The reaction Zr(CH3)2* + 2 F* → Zr vacancy + ZrF2(CH3)2(g) at a top Zr atom (originally bonded to 6 F; already out on the surface, 6.4 Å from its lattice site) on fluorinated monoclinic ZrO2(-111), with 18.0 F per nm² (in a rebuilt form of the surface, 1.33 nm² cell) was studied in r2SCAN+rVV10 (remark: not checked against measurements; includes a rearrangement of the surface; the surface has many rebuilt forms, and lower ones may exist; the surface is metastable, as it has a lower form), where its desorption energy of the etch product equals 2.26 eV. The reaction Al(CF3COO)2* + F* → Al vacancy + AlF(CF3COO)2(g) at a top Al atom (originally bonded to 5 F) on alpha-AlF3 (01-12), 5-fold coordinated site (lateral cell area of 1.92 nm²) was studied in HSE06-D3(BJ)//r2SCAN+rVV10 (remark: not checked against measurements; a state may be metastable), where its desorption energy of the etch product equals 5.64 eV. The reaction ZrH* + 3 F* → ZrHF3(g) at the added Zr atom (originally bonded to 6 F) on β-ZrF4(100) with one added ZrF4 unit (lateral cell area of 1.54 nm²) was studied in ωB97M-V//r2SCAN+rVV10 (remark: not checked against measurements), where its desorption energy of the etch product equals 1.89 eV.